Simulation summary

orthorhombic LaPtGa (space group Pnma, no. 62)
functional: r2SCAN meta-GGA
La root mean square displacement (1D RMSD) at 298 K: 0.097 Å
Pt root mean square displacement (1D RMSD) at 298 K: 0.097 Å
Ga root mean square displacement (1D RMSD) at 298 K: 0.100 Å